Calculated properties

Calculations on HgPb3SSe3 in Cm, #8 with DFT-r2SCAN yield an electron effective mass of 0.24 m0.

Calculations on O in P42/mnm (at 2 GPa) with r²SCAN+D3(BJ) yield a net spin moment of 1.0 μ_B/atom.

Calculations on NbBaP2O8 in P-3m1, #164 (+2.25% shear strain between [0001] and [1-100]) with DFT-r2SCAN yield an elastic strain energy of 0.860 meV per atom and a shearing stress of 0.821 GPa.

With MACE-MPA-0 (machine-learned potential), we obtain for CrLaO3 in Imma, #74 a polycrystalline shear modulus in the Voigt-Reuss-Hill approximation of 58.67 GPa, a Young's modulus (Voigt–Reuss–Hill average) of 157.0 GPa, a Poisson's ratio from the Hill-averaged bulk and shear moduli of 0.338, a longitudinal sound speed in the polycrystalline material of 6.102 km s⁻¹, a polycrystalline transverse sound velocity of 3.017 km s⁻¹ and an elastic-constant Debye temperature TD of 436.7 K.